DFT results

1. La2Co2S5 (Pnma): r2SCAN+rVV10 volume 20.3 Å³ per atom
2. ScAl3O6 (C2/c): r2SCAN energy of formation -3.41 eV per atom